Computed values

- gas-phase dissociative ionization e⁻ + HfCpCl3 → HfCpCl2⁺ + Cl + 2 e⁻: PBE0-D3(BJ)//ωB97X-D3(BJ) (remark: not checked against measurements) thermochemical onset at 0 K 11.73 eV
- gas-phase dissociative electron attachment e⁻ + PH2(OSiMe3) → PH2 + OSiMe3⁻: PBE0-D3(BJ)//ωB97X-D3(BJ) (remark: not checked against measurements) thermochemical onset at 0 K 1.06 eV
- the gas-phase dissociative electron attachment e⁻ + ZrCl3(OPh) → ZrCl2(OPh)⁻ + Cl: PBE0-D3(BJ)//ωB97X-D3(BJ) (remark: not checked against measurements) thermochemical onset at 0 K 3.90 eV
- gas-phase dissociative ionization e⁻ + Zr(NEtMe) → Zr⁺ + NEtMe + 2 e⁻: B2GP-PLYP-D3(BJ)//ωB97X-D3(BJ) (remark: not checked against measurements; a ground state's spin is unsure; an atom's spin-orbit lowering may be too small) thermochemical onset at 0 K 10.03 eV
- dissociative electron ionisation of an isolated SnH2(PH3) molecule giving neutral SnH(PH3), H⁺ and 2 outgoing electrons: CCSD(T)//ωB97X-D3(BJ) (remark: not checked against measurements) thermochemical onset at 0 K 16.28 eV
- gas-phase dissociative electron attachment e⁻ + SiCpCl2 → SiCl2 + Cp⁻: CCSD(T)//ωB97X-D3(BJ) (remark: not checked against measurements) thermochemical onset at 0 K -0.51 eV
- gas-phase dissociative ionization e⁻ + Te(SiMe3)F → TeF + SiMe3⁺ + 2 e⁻: ωB97M-V//ωB97X-D3(BJ) (remark: not checked against measurements) thermochemical onset at 0 K 8.92 eV
- gas-phase dissociative electron attachment e⁻ + SiMe(OH)2 → SiMe(OH)⁻ + OH: PBE0-D3(BJ)//ωB97X-D3(BJ) (remark: not checked against measurements) thermochemical onset at 0 K 3.81 eV
- the gas-phase dissociative electron attachment e⁻ + Sb(OEt)2 → Sb(OEt) + OEt⁻: ωB97M-V//ωB97X-D3(BJ) (remark: not checked against measurements) thermochemical onset at 0 K 1.26 eV
- the gas-phase dissociative ionization e⁻ + Pd(allyl)H → PdH + allyl⁺ + 2 e⁻: B2GP-PLYP-D3(BJ)//ωB97X-D3(BJ) (remark: not checked against measurements) thermochemical onset at 0 K 10.34 eV
- MoSF2⁺ formation from gas-phase MoSF3 (e⁻ + MoSF3 → MoSF2⁺ + F + 2e⁻): r2SCAN-D4//ωB97X-D3(BJ) (remark: not checked against measurements) thermochemical onset at 0 K 13.66 eV
- gas-phase dissociative electron attachment e⁻ + Et2S2 → CH3CH2SSCH2⁻ + CH3, parent molecule: diethyl disulfide: CCSD(T)//ωB97X-D3(BJ) (remark: not checked against measurements) thermochemical onset at 0 K 1.91 eV
- gas-phase ion-pair dissociation e⁻ + CoF(NH2) → Co(NH2)⁺ + F⁻ + e⁻: CCSD(T)//ωB97X-D3(BJ) (remark: not checked against measurements) thermochemical onset at 0 K 9.48 eV
- gas-phase dissociative electron attachment e⁻ + GeMe3Cl → GeMe3⁻ + Cl: B2GP-PLYP-D3(BJ)//ωB97X-D3(BJ) (remark: not checked against measurements) thermochemical onset at 0 K 3.31 eV
- gas-phase dissociative electron attachment e⁻ + Sn(OH)(dmap) → Sn(dmap)⁻ (rearranged) + OH, dmap: 1-dimethylamino-2-propoxo: B2GP-PLYP-D3(BJ)//ωB97X-D3(BJ) (remark: not checked against measurements) thermochemical onset at 0 K 3.95 eV
- the gas-phase dissociative electron attachment e⁻ + SnMe(NH2)3 → Sn(NH2)3 + CH3⁻: PBE0-D3(BJ)//ωB97X-D3(BJ) (remark: not checked against measurements) thermochemical onset at 0 K 2.74 eV
- dissociative electron ionisation of an isolated SnHCl molecule giving neutral SnCl, H⁺ and 2 outgoing electrons: B2GP-PLYP-D3(BJ)//ωB97X-D3(BJ) (remark: not checked against measurements) thermochemical onset at 0 K 16.00 eV
- gas-phase dissociative electron attachment e⁻ + GeMe(NH2)2 → GeMe(NH2) + NH2⁻: PBE0-D3(BJ)//ωB97X-D3(BJ) (remark: not checked against measurements) thermochemical onset at 0 K 1.38 eV
- gas-phase dissociative electron attachment e⁻ + SiMe(SH) → Si(SH) + CH3⁻: B2GP-PLYP-D3(BJ)//ωB97X-D3(BJ) (remark: not checked against measurements) thermochemical onset at 0 K 3.05 eV
- ZrHCl2⁺ formation from gas-phase ZrHCl3 (e⁻ + ZrHCl3 → ZrHCl2⁺ + Cl + 2e⁻): r2SCAN-D4//ωB97X-D3(BJ) (remark: not checked against measurements) thermochemical onset at 0 K 12.72 eV
- gas-phase dissociative electron attachment e⁻ + MoCp(CO)(NO) → Mo(CO)(NO) + Cp⁻: B2GP-PLYP-D3(BJ)//ωB97X-D3(BJ) (remark: not checked against measurements; the double hybrid and the other functionals disagree; a ground state's spin is unsure; spin-contaminated) thermochemical onset at 0 K 3.79 eV
- gas-phase ion-pair formation e⁻ + Rh(MeCp)(CO)2 → Rh(CO)2⁺ + MeCp⁻ + e⁻: PBE0-D3(BJ)//ωB97X-D3(BJ) (remark: not checked against measurements; a ground state's spin is unsure) thermochemical onset at 0 K 9.95 eV
- HfOI⁺ formation from gas-phase HfOI2 (e⁻ + HfOI2 → HfOI⁺ + I + 2e⁻): CCSD(T)//ωB97X-D3(BJ) (remark: not checked against measurements) thermochemical onset at 0 K 11.00 eV
- gas-phase dissociative electron attachment e⁻ + ZnCl(OtBu) → Zn(OtBu) + Cl⁻: B2GP-PLYP-D3(BJ)//ωB97X-D3(BJ) (remark: not checked against measurements) thermochemical onset at 0 K 0.93 eV
- BH2⁺ formation from gas-phase BH2F (e⁻ + BH2F → BH2⁺ + F + 2e⁻): r2SCAN-D4//ωB97X-D3(BJ) (remark: not checked against measurements) thermochemical onset at 0 K 15.66 eV
- the gas-phase dissociative ionization e⁻ + AlCl(AsH3) → Al(AsH3) + Cl⁺ + 2 e⁻: B2GP-PLYP-D3(BJ)//ωB97X-D3(BJ) (remark: not checked against measurements) thermochemical onset at 0 K 17.91 eV
- gas-phase dissociative electron attachment e⁻ + RuCpEt(CO) → RuEt(CO) + Cp⁻: PBE0-D3(BJ)//ωB97X-D3(BJ) (remark: not checked against measurements) thermochemical onset at 0 K 2.28 eV
- AsCl2⁺ formation from gas-phase AsCl2Br (e⁻ + AsCl2Br → AsCl2⁺ + Br + 2e⁻): ωB97M-V//ωB97X-D3(BJ) (remark: not checked against measurements) thermochemical onset at 0 K 11.09 eV
- process e⁻ + SiF(OH)3 → SiF(OH)2 + OH⁻ (dissociative attachment, gas phase): r2SCAN-D4//ωB97X-D3(BJ) (remark: not checked against measurements) thermochemical onset at 0 K 4.01 eV
- gas-phase dissociative ionization e⁻ + Ge(NHMe)4 → Ge(NHMe)3 + NHMe⁺ (rearranged) + 2 e⁻: B2GP-PLYP-D3(BJ)//ωB97X-D3(BJ) (remark: not checked against measurements) thermochemical onset at 0 K 9.40 eV
- dissociative electron attachment to gas-phase SnFI3 yielding SnFI2⁻ + I: ωB97M-V//ωB97X-D3(BJ) (remark: not checked against measurements) thermochemical onset at 0 K -1.71 eV
- gas-phase dissociative electron attachment e⁻ + (CH2SiH3)2 → SiH3CH2CH2⁻ (as loosely held pieces) + SiH3, parent molecule: 1,4-disilabutane: ωB97M-V//ωB97X-D3(BJ) (remark: not checked against measurements) thermochemical onset at 0 K 2.95 eV